thermal ALD of ruthenium films on the (0001) surface of ruthenium by successive exposures to [Ru(η4-C4H6)(η6-C6H5Et)], CH3CH2I and H2 (doses: 10 Pa for 2 s then 100 Pa for 10 s then 100 Pa for 10 s, with 5 s purges, PhEt: ethylbenzene) was studied in a mean-field microkinetic model on r2SCAN+rVV10//rev-vdW-DF2 (worse than guessing on published processes) (remark: this model missed its lab check; the precursor already loosens a ligand as it lands; the model has no sink for the precursor's carbon, so any that stays limits growth; no sign that the precursor is stable), where its top of the ALD temperature window over a 50 to 400 °C sweep equals 400 °C.
Within r2SCAN, F(i)-B(Si) in diamond cubic Si (charge 0) (remark: such values missed their lab check; one k-point can split like atoms by about 0.3 eV; the frozen core may make Si's shifts 10 to 20% too large) is found to have an initial-state Si 2p core-level binding energy shift relative to the pristine crystal for an atom 1.2 Å from the defect center of 1.03 eV, an initial-state E_B(defective) − E_B(pristine) for Si 2p, averaged over 2 atoms 2.6 Å from the defect center of 0.03 eV, an initial-state Si 2p core-level binding energy shift relative to the pristine crystal for an atom 3.0 Å from the defect center of 1.17 eV, an initial-state E_B(defective) − E_B(pristine) for Si 2p, averaged over 2 atoms 3.1 Å from the defect center of -0.02 eV, an initial-state Si 2p core-level binding energy shift relative to the pristine crystal for an atom 3.3 Å from the defect center of -0.05 eV and an initial-state E_B(defective) − E_B(pristine) for Si 2p, averaged over 2 atoms 3.7 Å from the defect center of 0.02 eV.
Au_ad on free-standing ML h-BN was studied in r2SCAN+rVV10 (remark: not checked against measurements), where its E^f[D^0] with fcc Au as the Au reservoir equals 3.27 eV.
Within r2SCAN, a Ga atom (bonded to 4 O; 1.90 Å from the defect) at an O vacancy (charge +2; the missing O was bonded to 1 In and 2 Ga; nearest metals Ga at 1.9 Å, Ga at 2.0 Å, In at 2.6 Å, In at 3.0 Å and Zn at 3.5 Å) in underdense amorphous InGaZnO4 of density 5.24 g/cm³ (remark: not checked against measurements; a learned potential made the glass; without the cell's charged background, about 0.2 eV higher per unit of positive charge; with the core hole its sign may differ) is found to have an initial-state Ga 1s core-level binding energy shift relative to the Ga average in the defect-free film of 0.27 eV and an initial-state ΔBE(Ga 1s) vs. the same atom without the defect of 0.32 eV.
Within transition-state theory on HSE06-D3(BJ)//r2SCAN+rVV10, the reaction [C2H5O]* + HfCl4 → Cl* + [C2H5O]HfCl3* at a full inhibitor layer of ethanol (bound by EtOH + OH* → C2H5O* + H2O; 4.5 per nm²) on hydroxylated (-111) surface of monoclinic ZrO2, with 4.5 bridging OH groups per nm² (1.33 nm² cell, gas at 10 Pa) (remark: not checked against measurements; from a constrained structure, not a true saddle; in the adsorbed product the ligand only bridges to the surface; other bonds change too; the separated products may be too high; with estimated vibrations) is found to have a log10 of the net turnover frequency in s⁻¹ at 150 °C, neglecting competing reactions of 4.2, a log10 of the net turnover frequency in s⁻¹ at 250 °C, neglecting competing reactions of 4.1 and a log10 of the net turnover frequency in s⁻¹ at 350 °C, neglecting competing reactions of 4.0.
Cu on Ti's site in rock-salt TiN (Fm-3m) was studied in PBEsol (remark: not checked against measurements), where its one third of the trace of the isotropic elastic dipole tensor, Tr(P)/3 (positive if the defect expands the lattice) equals 0.8 eV.
Within r2SCAN on r2SCAN+rVV10 geometries, an O atom (bonded to C; one of 4 alike) of intact adsorbed W(CO)6 on clean (010) face of orthorhombic NiSi (Pnma, shortest axis b) (coverage 0.89 per nm²) (remark: the thin slab distorts; the surface is metastable, as it has a lower form; a bond of the surface opens) is found to have a ground-state QTAIM charge of O of -1.14 e, a Bader charge of O with the core hole (hole charge included) of -0.72 e, a Bader electrons gained by the adsorbate upon core-hole creation (overestimates the charge transfer) of 0.78 and a spread of initial-state O 1s binding-energy shifts over like sites (maximum minus minimum) of 0.71 eV.
interstitial H in amorphous In-Ga-Zn oxide (In:Ga:Zn = 5:1:6) (mean over sites) was studied in HISS (remark: a learned potential made the glass; not checked against measurements; some of its traps are shallow in r2SCAN, and may ionise in a larger cell), where its charge-state transition level (+1/-1) under the CBM equals -0.53 eV and its E_c − E(+1/-1), both charge states taken after any downhill hop equals -0.52 eV.
Within r2SCAN, the point defect Rh(i) in alpha-Al2O3 (R-3c, #167) (net spin 2 μB at charge +1 and 1 μB at charge 0) (remark: such barriers missed their lab check, and real ones can be far lower) is found to have an activation barrier for capture of an electron at charge +1, Marcus model of 0.01 eV and a Marcus barrier height for hole trapping at the defect with charge 0 of 0.88 eV.
Within RPBE//rev-vdW-DF2, the NH adlayer on Mo/Si-terminated t-MoSi2(110) (1.25 nm² cell) (remark: not checked against measurements) is found to have an E_f per adsorbate at 0.8 nm⁻² (average, referenced to NH3(g) and H2(g)) of -0.40 eV, an E_f per adsorbate at 2.4 nm⁻² (average, referenced to NH3(g) and H2(g)) of -0.29 eV, an E_f per adsorbate at 5.6 nm⁻² (average, referenced to NH3(g) and H2(g)) of 0.05 eV and an E_f per adsorbate at 8.0 nm⁻² (average, referenced to NH3(g) and H2(g)) of 0.22 eV.
Within transition-state theory on rev-vdW-DF2//r2SCAN+rVV10, the reaction OH* + aniline → NHPh* + H2O on (0001) facet of wurtzite-type ZnO bearing 5.6 bridging hydroxyl (OH) groups per square nanometer (1.08 nm² cell, gas at 10 Pa) (remark: this method missed its lab check on sticking probabilities; no saddle was found; the polar slab has an unscreened field) is found to have a log10 of the fraction of impinging molecules that react at 250 °C of -1.0.
CH3CH(ads) → CH3(ads) + CH(ads) on Mo(111) was studied in RPBE//rev-vdW-DF2 (remark: not checked against measurements), where its reaction energy relative to isolated adsorbed species, without coadsorbate interactions equals -0.34 eV.
the surface reaction CH3NCH* → CH3NC* + H* on the Ni-terminated δ-Ni2Si(100) surface (axes b < a < c) was studied in optB88-vdW//rev-vdW-DF2 (remark: the same calculation in rev-vdW-DF2 missed its lab check), where its reaction barrier measured from the adsorbed reactant equals 1.13 eV.
dissociation of adsorbed CH3NCH into CH2NCH* and H* on Si-terminated NiSi2(111) was studied in rev-vdW-DF2 (remark: not checked against measurements; the surface itself rearranges), where its reaction energy relative to isolated adsorbed species, without coadsorbate interactions equals 0.31 eV.
Within r2SCAN, a Ga atom (bonded to 4 O and 1 H; to 5 O without the defect; 1.86 Å from the defect) at an O vacancy holding one H (charge -1; as H on metal; the missing O was bonded to 4 Ga; nearest metals Ga at 1.9 Å, Ga at 2.1 Å, Ga at 2.2 Å, Ga at 2.3 Å and Ga at 3.2 Å) in a-Ga2O3 (remark: not checked against measurements; a learned potential made the glass; metals trap two of the electrons, and in HSE06 such forms are almost never as stable as charge +1; without the cell's charged background, about 0.2 eV higher per unit of positive charge; with the core hole its sign may differ) is found to have an initial-state Ga 1s core-level binding energy shift relative to the Ga average in the defect-free film of 0.07 eV and an initial-state ΔBE(Ga 1s) vs. the same atom without the defect of 0.14 eV.
Within r2SCAN+rVV10, the reaction [C6H6N]* + CoCp2 → C5H5* + [C6H6N]Co(C5H5) (CoCp2 = bis(cyclopentadienyl)cobalt) at a full inhibitor layer of aniline (bound by aniline → C6H6N* + ½ H2; 5.4 per nm²) on bare Cu(111) (1.48 nm² cell) (remark: not checked against measurements; a surface atom is drawn up, over an unknown barrier; an inhibitor lifts off the surface, over an unknown barrier; from a constrained structure, not a true saddle) is found to have a transition-state energy relative to the separated reactants of 2.40 eV and an E_a from the adsorbed state of 2.98 eV.
Within DD-r2SCAN + one-dimensional multiphonon theory with HSE06 coupling, v(Al)-Be(Al) in w-AlN (net spin 1 μB at charge -1 and 0 μB at charge -2) (remark: the spin is unsure; may be a broken-symmetry spin state; the pair isn't bound at some charges; from an extrapolated curve; other routes probably dominate; such values missed their lab check badly, and real capture can be far faster) is found to have a direct non-radiative multiphonon capture cross-section for holes at 300 K, defect initially in charge state -2 of 9.2e-23 cm².
Within r2SCAN+rVV10, the reaction Si-O + H2O → Si-OH + H-O of one molecule with one Si-O bond in densified non-crystalline SiO2 (at one 1.62 Å bond picked as typical, with the attacked Si bonded to 4 O, and the leaving O to 2 Si at an angle of 137° to the bond, at the transition state) (remark: the glass is a bond-switching model; the attacked bond doesn't fully break) is found to have a separation between the Si under attack and the departing O of 1.96 Å, a d(Si–O) between the attacked atom and the O from the molecule of 1.69 Å, a r(O_mol···H_transferred) of 1.72 Å and an O(leaving)–H(transferred) distance of 0.99 Å.
Within scalar-relativistic r2SCAN, the Ga + As system (two neutral atoms in free space) (lowest electronic state found, spin-unrestricted) is found to have a number of spin-up minus spin-down electrons with the atoms 1.2 Å apart of 0.00, a number of spin-up minus spin-down electrons with the atoms 1.3 Å apart of 0.00, a number of spin-up minus spin-down electrons with the atoms 1.4 Å apart of 0.00, a number of spin-up minus spin-down electrons with the atoms 1.5 Å apart of 0.00, a number of spin-up minus spin-down electrons with the atoms 1.6 Å apart of 0.00 and a number of spin-up minus spin-down electrons with the atoms 1.8 Å apart of 0.00.
(100) cleavage of Nb (Im-3m, #229) (cut between atomic planes 1.65 Å apart) was studied in r2SCAN, where its areal density of broken bonds equals 55.0 per nm² and its longitudinal elastic constant normal to the plane equals 254 GPa.
The reaction [C5H7O2]* + Hf(MeCp)2Me(OMe) → Me* + [C5H7O2]Hf(MeCp)2(OMe)* (Hf(MeCp)2Me(OMe) = methoxo(methyl)bis(methylcyclopentadienyl)hafnium) at a full inhibitor layer of acetylacetone (enol) (bound by Hacac + OH* → C5H7O2* + H2O; 3.3 per nm²), less one molecule per cell, on amorphous HfO2 with 6.7 OH per nm² (1.19 nm² cell, gas at 10 Pa) was studied in transition-state theory on ωB97M-V//r2SCAN+rVV10 (remark: not checked against measurements; one patch of a glass that a learned potential made; with estimated vibrations), where its log10 of the forward rate constant from the adsorbed state (s⁻¹) at 250 °C equals -13.2.
Within r2SCAN+rVV10, the non-polar Pbcn phase of HfO2 with 3.12% of the cations replaced by Sc and 3.12% by Nb (stress-free, one quasi-random Hf30ScNbO64 cell) (remark: not checked against measurements) is found to have a smallest pseudocubic lattice constant of 4.894 Å, an intermediate axis length of the pseudocubic unit cell of 5.199 Å and a maximum pseudocubic lattice parameter of 5.711 Å.
the gas-phase dissociation YCl3(PH3)⁻ → YCl2(PH3)⁻ (as loosely held pieces) + Cl was studied in ωB97M-V//ωB97X-D3(BJ) (remark: not checked against measurements; a ground state's spin is unsure), where its D(0 K) equals 5.38 eV.
Within RPBE on r2SCAN geometries, the γ-line for a rigid shift of 1/3[-12-10] on the (10-11) plane of Cd (P63/mmc, #194) (remark: not checked against measurements) is found to have an unstable stacking energy, atoms relaxed only perpendicular to the fault plane of 162 mJ/m².
The reaction O-H* + Ru(tmm)(CO)3 → O-Ru(CO)3(tmm·H)* (Ru(tmm)(CO)3 = tricarbonyl(trimethylenemethane)ruthenium) at a full inhibitor layer of (dimethylamino)trimethylsilane (bound by SiMe3(NMe2) + H* → SiC3H9* + C2H7N; 2.5 per nm²), less one molecule per cell, on amorphous Si2N2O substrate exposing 1.7 NH2, 3.4 OH and 3.4 NH sites per square nanometer (1.18 nm² cell, gas at 10 Pa) was studied in transition-state theory on rev-vdW-DF2//r2SCAN+rVV10 (remark: not checked against measurements; its edge-sharing tetrahedra may be unusually reactive; one patch of a glass that a learned potential made; the product can fall back, so it assumes a further step that takes 1 s; the slab has a lower form; with estimated vibrations), where its log10 of the net turnover frequency in s⁻¹ at 150 °C, neglecting competing reactions equals -24.4, its log10 of the net turnover frequency in s⁻¹ at 250 °C, neglecting competing reactions equals -22.4 and its log10 of the net turnover frequency in s⁻¹ at 350 °C, neglecting competing reactions equals -21.0.
GaN(0001), with NH2 on three in four of the top Ga atoms and NH3 on the rest, after replacing 5.7 NH2 per nm² by F (1.05 nm² cell) was studied in r2SCAN+rVV10 (remark: the polar slab has an unscreened field), where its ⟨q_Bader⟩ before modification, surface Ga sites taking up 1 added F equals 1.68 e, its q_Ga from Bader analysis, averaged over surface Ga with 1 bonded added F, after modification equals 1.77 e, its d_bb(Ga–N), mean over intact back bonds, before modification, surface Ga bonded to 1 added F equals 1.949 Å and its d_bb(Ga–N), mean over intact back bonds, after modification, surface Ga bonded to 1 added F equals 1.933 Å.
Within r2SCAN+rVV10, SiCl4 adsorbed on bare Ge(100) in the p(2×2) buckled-dimer reconstruction (1.28 nm² cell) is found to have a molecular ΔE_ads (negative for binding) of -0.44 eV.
P(Si)-P(Si) in β-Si3N4 (P63/m, #176) (charge -2, C1 symmetry, local vibrational mode: the highest of 4 found about its light atoms, mainly a stretch of N-P) was studied in r2SCAN (remark: further local modes may be missing), where its fraction of the mode's kinetic energy on one N atom 1.53 Å from the defect P atom equals 0.75, its fractional contribution of the defect's phosphorus atom to the kinetic energy of the mode equals 0.17 and its mode KE fraction on one nearby Si equals 0.03.
Within r2SCAN, InP (F-43m) (in shear on (111) along [1-10], other stresses relaxed) is found to have a strain normal to the shear plane at 1.4% shear strain of 0.0 %, a strain normal to the shear plane at 3.5% shear strain of 0.0 %, a strain normal to the shear plane at 7% shear strain of 0.0 %, a strain normal to the shear plane at 10.5% shear strain of 0.0 %, a strain normal to the shear plane at 14% shear strain of 0.0 % and a strain normal to the shear plane at 17.5% shear strain of -0.1 %.
the gas-phase dissociative electron attachment e⁻ + RhF5 → RhF4 + F⁻ was studied in PBE0-D3(BJ)//ωB97X-D3(BJ) (remark: not checked against measurements), where its thermochemical onset at 0 K equals -1.78 eV.
Within RPBE//r2SCAN+rVV10, originally adsorbate-free bixbyite In2O3(111) following oxygen-to-bromine exchange (3.4 O removed per nm², 2 Br added per O removed) (1.78 nm² cell) (remark: a rebuilt layer, which a real surface needn't reach) is found to have a modification-induced vacuum level shift, measured against the potential deep inside the slab of 1.08 eV.
Within ωB97M-V//ωB97X-D3(BJ), the gas-phase dissociative ionization e⁻ + AlMe3(CO) → AlMe2(CO)⁺ + CH3 + 2 e⁻ (remark: not checked against measurements) is found to have a thermochemical onset at 0 K of 9.24 eV.